Simulation summary

Compound & Symmetry & Case & Method & Result \\
\hline
RhIr2Ta3Zr6 & Cmmm & +1.5% biaxial strain in the (100) plane & HSE06 & density of states within about 0.4 eV of the Fermi level 0.646 states/eV per atom; energy relative to the unstrained cell 6.963 meV/atom; mean in-plane stress, positive in tension 3.819 GPa \\
GaIrTiSc & P4mm & - & HSE12 & density of states within about 0.2 eV of the Fermi level 0.593 states/eV per atom; mean Fermi velocity 3.458 10⁵ m/s \\
CuPd2Hf & P4/mmm & - & LDA & density of states within about 0.2 eV of the Fermi level 0.907 states/eV per atom; mean Fermi velocity 2.592 10⁵ m/s \\
CsRbGeBr3Cl & I4mm & - & r²SCAN & volume 37.2 Å³/atom \\